A neutral missing selenium atom in CdHgSeTe [#156] (relative to the pure elements, supercell of 36 atoms) was studied in LDA, where its defect formation enthalpy ΔH_f equals 1.97 eV.

Within PBEsol, Fe2InSb [#4] is found to have a cell parameter a of 5.015 Å, a length of lattice vector b of 4.969 Å, a cell parameter along the c axis of 5.061 Å, a crystal density of 9.197 g/cm^3, a mean distance to the closest neighbouring atom of 2.547 Å and a β angle of the conventional unit cell of 94.32 degrees.

A neutral Mo vacancy in 2H-MoS2 [P63/mmc] (under +1.5% of biaxial strain in the (0001) plane, 24-atom cell) was studied in PBE+D3(BJ) (remark: doubtful: the moment doesn't fit the electron count, so bands are partly filled on this k-mesh), where its calculated energy of the lowest unoccupied state relative to the highest occupied state equals 0.000 eV.

Within HSE06@PBE, a free-standing 2D crystal of Mg4IBr7 is found to have an electron affinity of 1.86 eV.

Within PBE, the (110) antifluorite Be2B surface (t_film = 9.7 Å) is found to have a work function of 4.78 eV.

Within RPBE, the (110) surface of zinc-blende CdSe [F-43m] (17.2 Å film) is found to have a calculated energy gap of 1.17 eV. Measurements on bulk CdSe (zincblende, F-43m) find a band gap of 1.7 eV (300 K).

the (100) TiMo surface [#65] (t_film = 11.1 Å) was studied in LDA (remark: doubtful), where its DOS(E_F) equals 1.320 states/eV per atom.

Within PET-MAD-S 1.6 (machine-learned potential), ZrHf5C6 [#12] is found to have an average volume per atom of 12.6 Å^3/atom.